At the SG4 level, HfCu2As2 [P-3m1] shows a volume of 16.5 Å³/atom.

According to DFT (PBEsol), Sc2RbCl7 [Cmmm] (+3% biaxial strain in the (001) plane) has a lowest optical phonon at the zone centre (negative if imaginary) of 36.29 cm⁻¹, a mean electronic relative permittivity of 3.708 and a long-wavelength refractive index (mean over directions) of 1.925.

At the SevenNet-l3i5 (machine-learned potential) level, Al3CuMo4 [P3m1] (remark: without LO-TO splitting) shows a top optical phonon of 366 cm-1.

According to optB88-vdW, ZnAgLiSiSe4 [I-4] has a mean electron mass of 0.18 m_e.

At the mBJ level, AlYLi2O4 [I-42m] (on the lattice of Li2LaAlO4) shows a computed band gap of 5.97 eV.

At the HSE06 hybrid DFT level, HgSO4 (mercury(II) sulfate) [Pmn21] shows a computed smallest direct gap of 3.707 eV.

According to r2SCAN meta-GGA, Zr2HfN [C2] (-0.5% uniaxial strain along [100]) has a volume of 18.0 Å³/atom.

According to r2SCAN meta-GGA, Au2Nb2Sr [I4/mmm] (remark: doubtful) has a density of 10.01 g/cm³.